Simulation summary

compound  symmetry  case  theory  result
KLaSn2O6  P4/mmm  -  PBEsol+U  Hill-averaged shear modulus G$_H$ 87.92 GPa; Hill Young's modulus E$_H$ 222.3 GPa; elastic stiffness coefficient c$_{11}$ 294.4 GPa; elastic stiffness coefficient c$_{12}$ 77.54 GPa; elastic stiffness coefficient c$_{13}$ 92.95 GPa
FeAl$_2$  I4/mmm  lattice parameters set to RuAl$_2$ values  PBEsol  Hill-averaged shear modulus G$_H$ 82.34 GPa; Hill Young's modulus E$_H$ 195.4 GPa; elastic stiffness coefficient c$_{11}$ 172.6 GPa; elastic stiffness coefficient c$_{12}$ 54.65 GPa; elastic stiffness coefficient c$_{13}$ 76.94 GPa; elastic stiffness coefficient c$_{33}$ 175.3 GPa